Computed values

We ran r²SCAN+rVV10 on SiCl4 on the fluorinated (111) surface of bixbyite In2O3 carrying 10.1 F atoms per nm² (coverage 0.56 × 10¹⁴ cm⁻², molecular state) (remark: one of several forms of this termination; at best metastable, as a reacted form is lower in r2SCAN+rVV10; a bond of the surface opens) and found that its min. d(Cl–In), adsorbate Cl to surface In is 2.61 Å, its min. d(Si–F), adsorbate Si to surface F is 1.69 Å and its largest change in silicon-chlorine bond length on adsorption is 0.193 Å. We ran r²SCAN+rVV10 on SiCl4 on clean InP(110) (coverage 0.68 × 10¹⁴ cm⁻², molecular state) (remark: at best metastable, as a reacted form is lower in r2SCAN+rVV10) and found that its min. d(Cl–In), adsorbate Cl to surface In is 3.13 Å and its largest change in silicon-chlorine bond length on adsorption is 0.018 Å.